Task: estimate the PBE0-1/3 result for rhombohedral cadmium mercury zinc telluride (CdHg2Zn2Te5) (space group R3m) (on the lattice of MgHg2Zn2Te5).
Answer: calculated VBM–CBM gap 2.1 eV

Task: estimate the GAM result for VWRhPt (space group Pmmm).
Answer: calculated VBM–CBM gap 0.0 eV